With SCAN, we obtain for Ba2O9SnSrZr2 (P-3m1, #164) a hole effective mass m_h* harmonically averaged over directions of 1.224 m_0.